First-principles data

* I-42d SiO2(101) on P63mc CdSe(10-10), fit 2: r2SCAN+rVV10 interfacial work of separation 0.0836 J/m^2, closest atomic contact across the interface 2.11 Å, interface dipole (ID) 0.481 eV
* Im-3m Fe(110) deposited on R-3m TlBiTe$_2$(0001): r2SCAN+rVV10 (remark: this method failed a lab check: work of separation) interfacial work of separation 1.54 J/m^2
* Cmcm ZrSi2(021) on Fddd Sc2S3(001), fit 2: r2SCAN+rVV10 with HSE06 band edges (remark: this method failed a lab check: a barrier's change between two metals on one substrate) φ$_{Bn}$ 0.218 eV, φ$_{Bp}$ 1.71 eV
* I4/mmm Rb$_2$HgO$_2$(101) deposited on Immm CsS(101): r2SCAN+rVV10 interfacial work of separation 0.373 J/m^2, closest atomic contact across the interface 2.88 Å, interface dipole (ID) -0.192 eV
* P6$_3$/mmc Cr$_2$AlC(0001)/I4/mmm Rb$_2$HgO$_2$(110) contact: r2SCAN+rVV10 with HSE06 band edges (remark: this method failed a lab check: a barrier's change between two metals on one substrate) φ$_{Bn}$ 0.288 eV, φ$_{Bp}$ 3.10 eV
* Pmc2$_1$ AlGaN$_2$(110) [wurtzite (10-10)] on a Pn-3m Cu$_2$O(111) substrate, lattice match 2: r2SCAN+rVV10 with HSE06 band edges valence band offset of the film with respect to the substrate -1.16 eV, conduction band offset of the film with respect to the substrate 1.28 eV
* 1L-ScOBr/1L-Bi$_2$Se$_3$: HSE06 with r2SCAN's spin-orbit shift calculated band gap E$_g$ of the bottom layer 0.915 eV, calculated band gap E$_g$ of the top layer 4.83 eV
* F-43m AgI(110) deposited on I-42d CuInSe$_2$(110): r2SCAN+rVV10 interfacial work of separation 0.342 J/m^2, closest atomic contact across the interface 2.59 Å, interface dipole (ID) 0.262 eV
* P-31m CaSb$_2$O$_6$(11-20) on a P4$_2$/mnm SnO$_2$(100) substrate: r2SCAN+rVV10 with HSE06 band edges valence band offset of the film with respect to the substrate 0.00670 eV, conduction band offset of the film with respect to the substrate 1.96 eV
* Al$_{0.5}$Sc$_{0.5}$O$_{0.91}$N$_{0.39}$/GaN stack: r2SCAN meta-GGA (remark: a learned potential made the glass) gate insulator density ρ$_{ins}$ 3.29 g/cm^3, electronic dielectric constant of the gate insulator 4.01
* Fm-3m Au(111) deposited on P-3m1 CaMg$_2$As$_2$(0001): r2SCAN+rVV10 closest atomic contact across the interface 2.64 Å, interface dipole (ID) 1.80 eV
* Fd-3m Gd$_2$Ti$_2$O$_7$(110) deposited on Fd-3m ZnAl$_2$S$_4$(110): r2SCAN+rVV10 interfacial work of separation 0.835 J/m^2, closest atomic contact across the interface 1.80 Å, interface dipole (ID) -2.05 eV
* Fm-3m VN(100) deposited on Pnma YAlO$_3$(100): r2SCAN+rVV10 (remark: this method failed a lab check: work of separation) interfacial work of separation 1.55 J/m^2
* Al$_2$As$_4$Ca$_3$ (C2/c): r2SCAN meta-GGA shear modulus 34 GPa, elastic modulus 85 GPa
* I4$_1$/a BaMoO$_4$(001) on a P4/nmm AgLaOS(001) substrate: r2SCAN+rVV10 with HSE06 band edges valence band offset of the film with respect to the substrate -3.47 eV, conduction band offset of the film with respect to the substrate -0.335 eV
* F-43m SiC(110) on a Pm-3m Mg$_3$NF$_3$(100) substrate: r2SCAN+rVV10 with HSE06 band edges valence band offset of the film with respect to the substrate 1.89 eV, conduction band offset of the film with respect to the substrate -1.37 eV
* Pnma Cs$_2$S(001) on a F-43m CdS(100) substrate: r2SCAN+rVV10 with HSE06 band edges valence band offset of the film with respect to the substrate 1.78 eV, conduction band offset of the film with respect to the substrate 2.88 eV
* Pm-3n Nb$_3$Pt(100) deposited on P-3m1 PdTe$_2$(0001), lattice match 2: r2SCAN+rVV10 interfacial work of separation 2.62 J/m^2, closest atomic contact across the interface 2.72 Å, ΔΦ (film relative to the substrate) -1.09 eV
* CaCd$_2$ (Imma), (031) slab: r2SCAN meta-GGA E$_{vac}$ − E$_F$ 3.24 eV
* Rh(111)/single-layer SnS$_2$ contact: r2SCAN+rVV10 with HSE06 band edges (remark: the sheet didn't stay whole; this method failed a lab check: a barrier's change between two contacts, against spectra) φ$_{Bn}$ 0.432 eV, φ$_{Bp}$ 2.03 eV
* Fd-3m LaRu$_2$(110)/F-43m InAs(110) contact: r2SCAN+rVV10 with HSE06 band edges (remark: this method failed a lab check: a barrier's change between two metals on one substrate) φ$_{Bn}$ -0.312 eV, φ$_{Bp}$ 0.603 eV
* P3$_1$21 Te(10-10) on a R3m InGaZnO$_4$(11-20) substrate: r2SCAN+rVV10 with HSE06 band edges valence band offset of the film with respect to the substrate 2.15 eV, conduction band offset of the film with respect to the substrate -0.422 eV
* Pna2$_1$ ZnSiN$_2$(010) deposited on Pnma YScO$_3$(110): r2SCAN+rVV10 interfacial work of separation 2.56 J/m^2, closest atomic contact across the interface 1.67 Å, interface dipole (ID) 2.72 eV
* Sb$_3$Pd on top of HfSiO$_4$: r2SCAN with HSE06 band edges (remark: a learned potential made the glass; doubtful) φ$_{Bp}$ 4.17 eV